Simulation summary

[r²SCAN] ScIrGe in Pnma: elongation ratio of the Wulff shape = 1.05, Wulff shape flatness = 1.12, percentage area of the main crystallographic form in the equilibrium habit = 30 %, weighted surface energy of the Wulff shape = 1.686 J m⁻², energy of formation for a particle 5 nanometres in size = -0.812 eV atom⁻¹, particle sphericity from the Wulff construction = 0.94
[r²SCAN+rVV10] Sr₃CuAg₂ in Pnma, No. 62: elongation ratio of the Wulff shape = 1.27, Wulff shape flatness = 1.062, percentage area of the main crystallographic form in the equilibrium habit = 42 %, weighted surface energy of the Wulff shape = 0.62 J m⁻², energy of formation for a particle 5 nanometres in size = -0.014 eV atom⁻¹, particle sphericity from the Wulff construction = 0.93
[r²SCAN+rVV10] calcium copper oxychloride in I4/mmm, No. 139: elongation ratio of the Wulff shape = 1, Wulff shape flatness = 3.72, percentage area of the main crystallographic form in the equilibrium habit = 64 %, weighted surface energy of the Wulff shape = 0.50 J m⁻², energy of formation for a particle 5 nanometres in size = -2.324 eV atom⁻¹, particle sphericity from the Wulff construction = 0.70
[r²SCAN+rVV10] chalcopyrite-ordered Ga₂SbAs: elongation ratio of the Wulff shape = 1.03, Wulff shape flatness = 1, percentage area of the main crystallographic form in the equilibrium habit = 53 %, weighted surface energy of the Wulff shape = 0.774 J m⁻², energy of formation for a particle 5 nanometres in size = -0.151 eV atom⁻¹, particle sphericity from the Wulff construction = 0.94
[r²SCAN] La327-2222 in Cmcm, No. 63: elongation ratio of the Wulff shape = 1.04, Wulff shape flatness = 1.19, percentage area of the main crystallographic form in the equilibrium habit = 32 %, weighted surface energy of the Wulff shape = 1.191 J m⁻², energy of formation for a particle 5 nanometres in size = -2.658 eV atom⁻¹, particle sphericity from the Wulff construction = 0.95
[r²SCAN+rVV10] α-tungsten trioxide in P4/nmm, No. 129: elongation ratio of the Wulff shape = 1, Wulff shape flatness = 1.771, percentage area of the main crystallographic form in the equilibrium habit = 68 %, weighted surface energy of the Wulff shape = 0.65 J m⁻², energy of formation for a particle 5 nanometres in size = -2.237 eV atom⁻¹, particle sphericity from the Wulff construction = 0.87
[r²SCAN] ScRuZn2 in I4/mmm: elongation ratio of the Wulff shape = 1.02, Wulff shape flatness = 1, weighted surface energy of the Wulff shape = 1.71 J m⁻², energy of formation for a particle 5 nanometres in size = -0.237 eV atom⁻¹, particle sphericity from the Wulff construction = 0.95
[r²SCAN] Eu₃NbO₆ in P2₁/c, No. 14: elongation ratio of the Wulff shape = 1.01, Wulff shape flatness = 1.03, percentage area of the main crystallographic form in the equilibrium habit = 28 %, weighted surface energy of the Wulff shape = 0.994 J m⁻², energy of formation for a particle 5 nanometres in size = -3.132 eV atom⁻¹, particle sphericity from the Wulff construction = 0.93
[r²SCAN+rVV10] Cs2GeSe4 in C2/m: elongation ratio of the Wulff shape = 1.35, Wulff shape flatness = 1.14, percentage area of the main crystallographic form in the equilibrium habit = 32 %, weighted surface energy of the Wulff shape = 0.22 J m⁻², energy of formation for a particle 5 nanometres in size = -0.873 eV atom⁻¹, particle sphericity from the Wulff construction = 0.89
[r²SCAN] Tm3Co2Si3 in Cmcm: elongation ratio of the Wulff shape = 1.2, Wulff shape flatness = 1.151, percentage area of the main crystallographic form in the equilibrium habit = 22 %, weighted surface energy of the Wulff shape = 1.54 J m⁻², energy of formation for a particle 5 nanometres in size = -0.566 eV atom⁻¹, particle sphericity from the Wulff construction = 0.93
[r²SCAN+rVV10] In₄SbAs₃ in P4̄3m, No. 215: elongation ratio of the Wulff shape = 1, Wulff shape flatness = 1, percentage area of the main crystallographic form in the equilibrium habit = 95 %, weighted surface energy of the Wulff shape = 0.638 J m⁻², energy of formation for a particle 5 nanometres in size = -0.147 eV atom⁻¹, particle sphericity from the Wulff construction = 0.92
[r²SCAN+rVV10] Rb₄OBr₂ in I4/mmm, No. 139: elongation ratio of the Wulff shape = 1, Wulff shape flatness = 1.46, percentage area of the main crystallographic form in the equilibrium habit = 45 %, weighted surface energy of the Wulff shape = 0.18 J m⁻², energy of formation for a particle 5 nanometres in size = -1.557 eV atom⁻¹
[r²SCAN+rVV10] Ga₈Sb₇As in F4̄3m, No. 216: elongation ratio of the Wulff shape = 1, Wulff shape flatness = 1, weighted surface energy of the Wulff shape = 0.712 J m⁻², energy of formation for a particle 5 nanometres in size = -0.067 eV atom⁻¹, particle sphericity from the Wulff construction = 0.96
[r²SCAN] Eu₂SiN₃ in Cmce, No. 64: elongation ratio of the Wulff shape = 1.15, Wulff shape flatness = 1.17, percentage area of the main crystallographic form in the equilibrium habit = 35 %, weighted surface energy of the Wulff shape = 1.225 J m⁻², energy of formation for a particle 5 nanometres in size = -1.283 eV atom⁻¹, particle sphericity from the Wulff construction = 0.89
[r²SCAN] Zr₄NbNi₄P₄ in I4/m, No. 87: elongation ratio of the Wulff shape = 1.08, Wulff shape flatness = 1, percentage area of the main crystallographic form in the equilibrium habit = 28 %, weighted surface energy of the Wulff shape = 2.00 J m⁻², energy of formation for a particle 5 nanometres in size = -0.902 eV atom⁻¹, particle sphericity from the Wulff construction = 0.96
[r²SCAN+rVV10] Mg₈Pd in I4/mmm, No. 139: elongation ratio of the Wulff shape = 1.22, Wulff shape flatness = 1, percentage area of the main crystallographic form in the equilibrium habit = 48 %, weighted surface energy of the Wulff shape = 0.81 J m⁻², energy of formation for a particle 5 nanometres in size = -0.004 eV atom⁻¹, particle sphericity from the Wulff construction = 0.94